PBEsol ΔSCF on r2SCAN+rVV10 geometries gives a surface Zn atom (bonded to 5 O; 2.5 Å below the adsorbate-free surface's top heavy atom) beside reacted AlMe3 (split into C2H6Al (on O) and CH3 (on Ga)) on amorphous InGaZnO<sub>4</sub> with 6.9 OH groups/nm² (θ = 0.86 nm⁻²) (remark: its lab check passed, but had no case like this; one small patch, and a learned potential made the glass; the surface is metastable, as it has a lower form; its calibration, in a metal, may not carry over; other products may be lower) a Zn 2p3/2 BE (vs. E<sub>vac</sub> of the adsorbate-free surface, one-point calibration to experiment) of 1025.78 eV.